Simulation summary

PbSe2 (Pa-3), (110) surface, 5.1 Å film; DFT-HSE06; theoretical E_gap 1.8 eV
I4In2Sr (100) (C2/m, monoclinic), 12.2 Å thick; HSE12; theoretical E_gap 3.4 eV
RhSbV (110) (F-43m, cubic), 10.6 Å thick; DFT-PBEsol; theoretical E_gap 0.0 eV
AcOPZn (100) (P4/nmm, tetragonal), 18.3 Å thick; HISS; theoretical E_gap 1.9 eV
NbSc2Si2 (P4/mbm, tetragonal); optPBE-vdW; theoretical E_gap 0.0 eV
Sn2Te3 (R-3m, rhombohedral), two-dimensional crystal, 1 monolayer; DFT-HSE06; theoretical E_gap 0.0 eV
AsGaInSb (010) (Cm, monoclinic), 4.3 Å thick; sX-LDA; theoretical E_gap 1.6 eV
Pt5Pd4 (Immm); MS-PBEl; theoretical E_gap 0.0 eV